compound  space group  system  measured  functional  remark  ΔHf [eV atom⁻¹]
Y3ScIn4O12  No. 6  -  -  DFT (PBEsol)  -  -2.57
NaAlSiO4  No. 82  I-4 order with 33% unlike pairs  NaAlSiO4 (nepheline, P63): formation enthalpy -497 kcal/mol, or -3.079 eV/atom (298 K)  revTPSS  doubtful: it includes the strain energy of another functional's geometry  -2.67
Ti4N3  R-3m  -  -  r2SCAN meta-GGA  -  -1.78
Ta4Al3  No. 139  -  -  DFT (PBEsol)  -  -0.12
Nb3Mo2Al  No. 123  -  -  r2SCAN meta-GGA  -  -0.19
Mg7S3Te4  R3m  -  -  r2SCAN meta-GGA  -  -1.24
Co8InGaAl6  No. 69  -  -  optPBE-vdW  doubtful: it includes the strain energy of another functional's geometry  -0.41
PbCd3S4  No. 6  -  -  HSE06 hybrid DFT  -  -0.62
HfTa2SiC4  No. 156  -  -  DFT (PBEsol)  -  -0.02
Sn3Si2  Imma  -  -  LAK  doubtful: it includes the strain energy of another functional's geometry  0.21
MgMn4Se2Te3  No. 119  spins ferromagnetic  -  TM  doubtful: it includes the strain energy of another functional's geometry  -0.28
MoCoPd2  No. 123  -  -  MACE-MPA-0 (machine-learned potential)  -  0.13